First-principles data

Formula & System & Theory & Remark & Infrared band strength per cell for out-of-plane polarisation [km/mol] \\
\hline
OH/H-terminated Si(100)-(2×1) (one of each per dimer, all OH on the same side of the dimer row) & band of the O-H stretch of OH bonded to Si (one mode per cell) at the reacting site after the step O-H* + O-MoO2Cl* → (O)2MoO2* + HCl (earlier: MoO2Cl2 binds at O-H and loses Cl as HCl), supercell cross-section 1.2 nm² & rev-vdW-DF2 & not checked against measurements; the product may have lower forms & 22 \\
amorphous SiO2 with 4.1 OH per nm² & band of the symmetric Si-Cl stretch of Cl bonded to Si (mixed with the skeletal bend at Si bonded to C, two Cl and O; one mode per cell) at the reacting site before the step O-H* + O-Si(nPr)Cl2* → (O)2Si(nPr)Cl* + HCl (earlier: Si(nPr)Cl3 binds at O-H and loses Cl as HCl), 1.5 nm² cell & rev-vdW-DF2 & not checked against measurements; one small patch, and a learned potential made the glass; less sure, as it couples to atoms that were held & 35 \\
uncovered (0001) face of ruthenium & band of the antisymmetric Ru-O stretch of O bonded to C and three Ru (mixed with the skeletal bend at Ru bonded to O and 9 Ru; 2 modes per cell) at the reacting site before the step OMe* → O* + CH3* (earlier: OMe is adsorbed alone), supercell cross-section 1.0 nm² & PBEsol & not checked against measurements & 0.2 \\
uncovered (111) face of copper & band of the Cu-S stretch of S bonded to C and two Cu (mixed with the skeletal bend at S bonded to C and two Cu; skeletal bend at CH2 bonded to C and S; one mode per cell) at the reacting site after the step EtSH → SEt* + H* (EtSH dissociates at a bond to H), supercell cross-section 0.9 nm² & rev-vdW-DF2 & not checked against measurements; the product may have lower forms & 1.2 \\
amorphous InGaZnO4 with 6.9 OH/nm² & band of the Al-O stretch of O bonded to Al and two Zn (one mode per cell) at the reacting site after the step O-H* + O-AlCl2* → (O)2AlCl* + HCl (earlier: AlCl3 monomer binds at O-H and loses Cl as HCl), supercell cross-section 1.2 nm² & PBEsol & not checked against measurements; one small patch, and a learned potential made the glass; other bonds also changed, which the equation doesn't show; the product may have lower forms & 13 \\
hydroxylated (-111) face of monoclinic-phase HfO2 with singly coordinated OH at 2.3 nm⁻² and bridging OH at 2.3 nm⁻² & band of the O-H stretch of hydrogen-bonded OH bonded to two Hf (one mode per cell) at the reacting site before the step O-H* + O-Hf(OH)3* → (O)2Hf(OH)2* + H2O (earlier: HfCl4 binds at O-H and loses Cl as HCl, then H2O replaces the grafted group's Cl with OH, releasing HCl (three times)), supercell cross-section 1.3 nm² & PBEsol & not checked against measurements & 39 \\
β-Si3N4(0001) with surface densities of 6.0 nm⁻² for NH2 and 6.0 nm⁻² for NH & band of the rock of NH2 bonded to Si (one mode per cell) at the reacting site before the step N-HfCl3* + N2H4 → N-HfCl2(NHNH2)* + HCl (earlier: HfCl4 binds at N-H and loses Cl as HCl), supercell cross-section 1.5 nm² & r²SCAN+rVV10 & not checked against measurements; less sure, as it couples to atoms that were held & 14 \\
GaN(0001) with 0.75 ML NH2 and 0.25 ML NH3 on the top-layer Ga atoms & band of the torsion of NH2 bonded to Ga (mixed with the Ga-N stretch of NH2 bonded to Ga; the 2nd highest in wavenumber of 4 such; one mode per cell), supercell cross-section 1.0 nm² & r²SCAN+rVV10 & not checked against measurements; the slab has an unscreened polarization field & 0.1 \\
Si0.5Ge0.5(100), with OH on each dimer's Si and H on its Ge, on alternate sides of the row & band of the skeletal bend at Hf bonded to three N and O (mixed with the torsion of CH3 bonded to N; skeletal bend at N bonded to two C and Hf; one mode per cell) at the reacting site after the step O-H* + Hf(NMe2)4 → O-Hf(NMe2)3* + HNMe2, 1.2 nm² cell & rev-vdW-DF2 & not checked against measurements; one random arrangement of the alloy; the product may have lower forms & 11 \\
uncovered (110) face of molybdenum & band of the antisymmetric C-H stretch of CH3 bonded to Al and Mo (one mode per cell) at the reacting site after the step AlMe3 → AlMe2* + Me*, supercell cross-section 1.1 nm² & PBEsol & not checked against measurements; the product may have lower forms & 0.1 \\
bare Ir(111) & band of the bend of IrH bonded to 9 Ir and Si (the lower in wavenumber of 2 such; one mode per cell) at the reacting site after the step SiH3* → SiH2* + H* (earlier: SiH4 dissociates at its bond to H), 1.0 nm² cell & PBEsol & not checked against measurements; one H had left the Si atom beforehand, which the equation doesn't show; the product may have lower forms & 0.0 \\
α-Al2O3(0001) (hydroxylated, bridging OH: 15.3 nm⁻²) & band of the O-H stretch of hydrogen-bonded OH bonded to two Al and Hf (the lower in wavenumber of 2 such; one mode per cell) at the reacting site after the step O-H* + Hf(OMe)4 → O-Hf(OMe)3* + MeOH, supercell cross-section 1.4 nm² & PBEsol & not checked against measurements; the product may have lower forms & 0.4 \\
uncovered (111) face of aluminum & band of the antisymmetric Mo-F stretch of F bonded to Al and Mo (mixed with the motion of the slab's own bonds; 2 modes per cell) at the reacting site after the step MoF6 → MoF5* + F*, supercell cross-section 1.1 nm² & r²SCAN+rVV10 & not checked against measurements; the product may have lower forms; less sure, as it couples to atoms that were held & 0.2 \\